triclinic BaCdPbSrTe4 in P-1, No. 2 / r2SCAN (remark: doubtful: the cell and its end members may not have kept one structure) / energy of mixing from SrBa2PbTe4 and SrCd2PbTe4 in the P2/m structure 55.27 meV/atom